Calculated properties

DFT (PBEsol) gives substitution of Si by Co at the coincidence interface formed by the Si-terminated (111) surface of CoSi2 and the (0001) surface of β-Si3N4 (antisite areal density 1/0.49 nm⁻², 4:1 coincidence-site supercell, twisted by 0°, with -1.2% and -1.2% strain on Si3N4) (remark: the same calculation in r2SCAN missed its lab check; an idealized interface, with no sites tried inside the Si3N4; the fracture surfaces are metastable) a work-of-separation change per antisite atom, Rice–Wang, CoSi2 fracture surface (embrittling if negative) of -0.77 eV.
RPBE//r2SCAN+rVV10 predicts that the etch reaction 1/2 Al2O3(s) + 3 HCl(g) + TMEDA(g) → AlCl3(TMEDA)(g) + 1.5 H2O(g) (TMEDA = tetramethylethylenediamine) of bulk Al2O3 in R-3c (remark: only r2SCAN+rVV10 has a lab check's verdict) has an overall reaction energy per atom removed of -0.42 eV.